Calculated properties

* ordered LaCd₃Si₀.₅Ge₀.₅ (space group No. 38): r²SCAN+SOC calculated band gap 0.00 eV
* indium monobismuthide (space group No. 11): MS0 (remark: doubtful: it includes the strain energy of another functional's geometry) energy measured from that of the P2/m ordering with an unlike-pair fraction of 50% 13.59 meV per atom
* Cd₃WN₄ (space group No. 121): PBEsol G_VRH 39.05 GPa, VRH Young's modulus 106.5 GPa, single-crystal elastic constant C11 170.1 GPa, single-crystal elastic constant C12 110.1 GPa, single-crystal elastic constant C13 111.3 GPa
* CoRhAs2 (space group Pmc21): PBEsol formation energy per atom -0.42 eV atom⁻¹
* Zn₂SbMn₃O₈ (space group No. 166): HSE06 (remark: not the ground state) cell volume per atom 11.6 Å³ per atom
* CoTa₂Ge₂ (space group No. 12): PBEsol calculated band gap 0.00 eV
* Cr₄NiGaS₈ (space group No. 216): vdW-DF magnetization M 0.77 Bohr magnetons per atom
* YNiSb (space group No. 216): SevenNet-0 (machine-learned potential) longitudinal wave velocity of the polycrystalline aggregate 4.415 km/s, shear sound speed (polycrystalline) 2.160 km/s, Θ_D (elastic) 259.9 K
* Zr₃NbMg₂C₂ (space group No. 164), P3m1 order with 0% unlike pairs: HSE03 calculated band gap 0.00 eV
* CePtSi (space group No. 194): r²SCAN cell volume per atom 20.5 Å³ per atom
* Ca2AlTaO6 (space group Fm-3m): HSE06 conduction-band effective mass 0.75 m_0
* C₆N₆O₃ (space group No. 4), at 2 GPa: MS0 conduction-band effective mass 2.21 m_0